First-principles data

thorium triselenide in Pnma, No. 62 by DFT-r2SCAN -> E_f -1.6 eV/atom
In2 Li2 S5 Zn1 in P-1, No. 2 by DFT-r2SCAN -> E_f -1.0 eV/atom
CrF2 in P21/c by r²SCAN+U+rVV10 -> E_f -2.7 eV/atom [experimental value: formation enthalpy = -757 kJ/mol (298 K)]
Au1 Na2 Pt1 Rb1 in I4mm, No. 107 by DFT-r2SCAN -> E_f -0.2 eV/atom
H6 N1 Si1 in R-3m, No. 166 by r²SCAN+rVV10 -> E_f -0.1 eV/atom
Ca2 I6 Th1 in C2/m, No. 12 by r²SCAN+rVV10 -> E_f -1.5 eV/atom
P1 Te1 U1 in I4/mmm, No. 139 by DFT-PBE -> E_f -0.8 eV/atom
Cu3Au-type Mn3Ge by DFT-PBE -> E_f 0.0 eV/atom
L12 GdAl3 by DFT-r2SCAN -> E_f -0.4 eV/atom
Br3 O9 P5 in R3m, No. 160 by r²SCAN+D4 -> E_f -1.6 eV/atom
Cs3 O18 Sb5 Zn4 in C2/m, No. 12 by r²SCAN+rVV10 -> E_f -1.7 eV/atom
MnVReO7 in R3 by r²SCAN+U -> E_f -2.0 eV/atom
Pt1 Sc1 Ti1 in Pnma, No. 62 by DFT-r2SCAN -> E_f -1.0 eV/atom
Al1 Ce2 Ge2 in P4/mbm, No. 127 by DFT-r2SCAN -> E_f -0.7 eV/atom
chromium(III) vanadate in Pnc2, No. 30 by DFT-r2SCAN -> E_f -2.5 eV/atom
Al3 As1 O6 in P-3, No. 147 by r²SCAN+rVV10 -> E_f -2.8 eV/atom
orthorhombic potassium calcium trichloride by DFT-r2SCAN -> E_f -2.6 eV/atom [experimental value: formation enthalpy = -1244.3 kJ/mol (orthorhombic, 298 K)]
Al4 Cl16 Cs3 Rb1 in Pmn2_1, No. 31 by DFT-r2SCAN -> E_f -2.1 eV/atom
K1 O6 Ti2 Zr1 in P2_1, No. 4 by r²SCAN+U -> E_f -3.2 eV/atom
Cd1 Sb1 Te3 Tl1 in Cc, No. 9 by r²SCAN+rVV10 -> E_f -0.3 eV/atom
Cu4 Ge2 Zr3 in P-62m, No. 189 by DFT-PBE -> E_f -0.5 eV/atom
Cd8 I26 Mn5 in P-1, No. 2 by r²SCAN+rVV10 -> E_f -0.7 eV/atom
HB3O5 in P21 by DFT-r2SCAN -> E_f -2.2 eV/atom
Ce2 O6 U1 Yb1 in P2_1/c, No. 14 by r²SCAN+U -> E_f -3.6 eV/atom
F2 O4 Th1 Y2 in P-3m1, No. 164 by DFT-r2SCAN -> E_f -4.2 eV/atom
Li1 Si1 Th1 in I4/mmm, No. 139 by DFT-r2SCAN -> E_f -0.5 eV/atom
La6 Mn4 O7 P4 in Cm, No. 8 by DFT-r2SCAN -> E_f -2.5 eV/atom
Co5 Si4 Ti4 in P-43m, No. 215 by DFT-r2SCAN -> E_f -0.6 eV/atom
Cr1 H6 Li3 in R-3, No. 148 by DFT-r2SCAN -> E_f -0.3 eV/atom
Br3 Ca2 O12 in P1, No. 1 by DFT-r2SCAN -> E_f -0.7 eV/atom
delafossite LaCuO2 by DFT-r2SCAN -> E_f -2.5 eV/atom
Fe3 Li4 Ni1 O8 in C2/m, No. 12 by DFT-r2SCAN -> E_f -1.8 eV/atom